Computed values

formula	case	theory	remark	net Ir gain per ALD cycle at a substrate temperature of 100 °C [atoms/nm²]	net Ir gain per ALD cycle at a substrate temperature of 200 °C [atoms/nm²]
thermal atomic layer deposition of iridium on Ir(111) from alternating pulses of Ir(hfac)(CO)2 and O3	doses: 10 Pa for 2 s then 100 Pa for 10 s, with 5 s purges, hfac: hexafluoroacetylacetonate	a mean-field microkinetic model on r2SCAN+rVV10//rev-vdW-DF2 (worse than guessing on published processes)	this model missed its lab check; the model has no sink for the precursor's carbon, so any that stays limits growth; saturation is unsure, as dense layers rebuild the surface; no growth of Ir, with solid IrO2 favoured; that may be false, as this functional puts deposition too far uphill	0.00	0.00